Hf3ZrO8 (P-4m2), -0.8% biaxial strain in the (110) plane by GGA-PBE (remark: doubtful) -> m_h* (harmonic average over directions) 1.143 mₑ
SnGe2SeTe2 (P3m1, no. 156) by GGA-PBEsol -> m_h* (harmonic average over directions) 0.106 mₑ
Ag2TaNbO6 (R-3, no. 148) by GGA-PBE -> m_h* (harmonic average over directions) 1.919 mₑ
scheelite-type NaO4I (I4_1/a, no. 88), -3% biaxial strain in the (001) plane by GLLB-SC (remark: doubtful) -> m_h* (harmonic average over directions) 5.489 mₑ